Computed values

| formula | space group | functional | remark | result |
|---|---|---|---|---|
| Ba1 In2 P2 | P63/mmc, #194 | r2SCAN+rVV10 | - | formation energy from the elements -0.76 eV per atom |
| BaCa3Br8 | R-3m | r2SCAN+rVV10 | - | electron effective mass mn* (density of states) 1.3 m0; effective density of states in the conduction band at room temperature 3.9e+19 cm^-3; energy separation between the two lowest conduction bands 0.00 eV; effective mass of holes 1.2 m0; density of states effective mass of holes 1.3 m0; hole effective density of states (Nv) at room temperature 3.8e+19 cm^-3 |
| Cu1 Pt3 Si4 Y2 | P-4m2, #115 | DFT (r2SCAN) | - | n(Si 3p) per atom summed over filled states 3.0; mean energy of the filled silicon 3p states measured from the Fermi level -4.12 eV |
| Y5Sb4P | I4/mmm | r2SCAN+rVV10 | - | resistivity–mean free path product along the worst axis 90.8 ×10⁻¹⁶ Ω m² |
| Ca3 N6 U1 Y2 | C2/m, #12 | DFT (r2SCAN) | - | EFG Vzz (Y) 5.18 ×10²¹ V/m²; ηQ(Y) 0.05; EFG Vzz (U) 14.8 ×10²¹ V/m²; ηQ(U) 0.11 |
| Fe6 In1 La12 | Im-3, #204 | DFT (r2SCAN) | - | mean Bader effective charge QB of La 0.80 e; mean Bader effective charge QB of Fe -1.22 e; mean Bader effective charge QB of In -1.86 e |
| Ge2 Ir1 Sr2 | C2/m, #12 | DFT (r2SCAN) | - | DOS at the Fermi level 0.51 per eV per atom |
| Cu1 La2 O6 Pt1 | P21/c, #14 | DFT (r2SCAN) | - | cell volume per atom 12.6 Å^3/atom |
| Cr1 Pt1 V6 | Amm2, #38 | DFT (r2SCAN) | - | electronic density of states N(EF) with SO coupling 0.71 per eV per atom; E_coh (SOC) 4.76 eV per atom |
| Ag2 Cu3 Pd2 | C2/m, #12 | DFT (r2SCAN) | - | reflectance at 450 nm 52 %; reflectance at 550 nm 58 %; reflectance at 633 nm 63 %; reflectance at 650 nm 64 % |
| LiCrP2S7 | C2 | r2SCAN+rVV10 | - | electron effective mass 5.50 m0 |
| Y3Ni4Cu2 | C2/m | DFT (r2SCAN) | - | mean Bader effective charge QB of Y 1.58 e; mean Bader effective charge QB of Ni -0.89 e; mean Bader effective charge QB of Cu -0.59 e |
| KScIn2Cl6 | R-3 | hybrid DFT (HSE06) | - | computed band-gap energy 4.08 eV |
| ordered K1.5Na0.5TeO4 | P-3m1, #164 | DFT (r2SCAN) | - | m* of holes parallel to the (001) plane 2.7 m0 |
| Ga1 Zn8 | I4/mmm, #139 | DFT (r2SCAN) | - | real part of the relative permittivity at 633 nm -36; imaginary part of the relative permittivity at 633 nm 5.7 |
| Na3Ni2RuO6 | C2/m | r2SCAN+U | - | bulk modulus 122 GPa |
| Cd3PI2Br | Pm | r2SCAN+rVV10 | - | elastic stiffness C46 0.1 GPa |
| Cu2CdSnSe2S2 | C2 | DFT (r2SCAN) | - | EFG Vzz (Sn) -1.96 ×10²¹ V/m²; ηQ(Sn) 0.13; EFG Vzz (Se) 24.8 ×10²¹ V/m²; ηQ(Se) 0.26; EFG Vzz (S) 9.91 ×10²¹ V/m²; ηQ(S) 0.30 |
| Hf2 Ni2 Pd1 | P4/mbm, #127 | DFT (r2SCAN) | - | absorptive part of the interband relative permittivity at 3 eV 13; absorptive part of the interband relative permittivity at 5 eV 9.6 |
| Cr1 F8 Sc2 | C2/m, #12 | r2SCAN+U | elastically unstable | elastic stiffness C46 -9.4 GPa |
| Ca4 Fe3 Mn1 O10 | P21/c, #14 | r2SCAN+U | - | n(Mn 3d) per atom summed over filled states 4.9; occupied Mn 3d band centre relative to the VBM -3.36 eV; n(Fe 3d) per atom summed over filled states 5.7; occupied Fe 3d band centre relative to the VBM -5.62 eV; n(O 2p) per atom summed over filled states 5.3; occupied O 2p band centre relative to the VBM -2.82 eV |
| Ca1 Ir2 Ta1 Zr1 | I-4m2, #119 | DFT (r2SCAN) | - | reflectance at 450 nm 40 %; reflectance at 550 nm 38 %; reflectance at 633 nm 44 %; reflectance at 650 nm 44 % |
| C8H10Br2CdN6O2 | P-1, #2 | r2SCAN+rVV10 shifted to the HSE06 gap | - | 589 nm refractive index for polarization 23° off the c-axis 1.72; n (λ = 589 nm, E at 16° to b) 1.82; 589 nm refractive index along an indicatrix axis inclined at 13° to a 1.97 |
| Ca2Ni3 | Immm | DFT (r2SCAN) | - | mean Bader effective charge QB of Ca 1.27 e; mean Bader effective charge QB of Ni -0.85 e |
| C5H11F4N2P | P-1 | hybrid DFT (HSE06) | - | computed Eg^dir 5.01 eV; computed energy gap including spin-orbit interaction 5.01 eV |
| Ca6 In2 O1 | Fm-3m, #225 | DFT (r2SCAN) | - | L* (CIELAB colour) 76; CIE a* 6; b* 1; chroma (C*ab) 6 |
| Br8 In6 Mg1 | R-3, #148 | r2SCAN+rVV10 | - | n(In 5s) per atom summed over filled states 1.9; occupied In 5s band centre relative to the VBM -2.38 eV; n(In 5p) per atom summed over filled states 0.9; n(Br 4p) per atom summed over filled states 5.4; occupied Br 4p band centre relative to the VBM -2.43 eV |
| Ge4 Pd4 Tm3 | Immm, #71 | DFT (r2SCAN) | - | absorptive part of the interband relative permittivity at 3 eV 16; absorptive part of the interband relative permittivity at 5 eV 7.5 |
| ordered Mg0.5Zn0.5In7 | P4/mmm, #123 | DFT (r2SCAN) | - | bare conduction-electron plasma energy Ep 7.82 eV; lowest principal unscreened plasma frequency 7.72 eV; lowest bulk plasmon energy 11.13 eV; −Re(ε)/Im(ε) at a wavelength of 633 nm 2.9; solar absorptance of an opaque sample 9 %; daylight transmission at 10 nm thickness 14 % |
| Hg2 S6 Ta1 V2 | P-1, #2 | r2SCAN+rVV10 | - | mean Bader effective charge QB of Hg 0.21 e; mean Bader effective charge QB of Ta 2.13 e; mean Bader effective charge QB of V 1.52 e; mean Bader effective charge QB of S -0.93 e |
| Si1 Ti1 Y1 | P4/nmm, #129 | DFT (r2SCAN) | - | computed band-gap energy 0.00 eV |
| Be2 O5 Sr3 | P21/c, #14 | DFT (r2SCAN) | - | n(O 2p) per atom summed over filled states 5.2; occupied O 2p band centre relative to the VBM -1.30 eV |